We ran r2SCAN with semicore states on a Ga atom (bonded to 4 O at 1.82 to 1.87 Å) in amorphous InGaZnO4 (cooled at 270 K/ps) (defect-free, quenched sample 3) (remark: such values missed their lab check; a learned potential made the glass) and found that its ⁷¹Ga QCC (C_Q) is 9.1 MHz.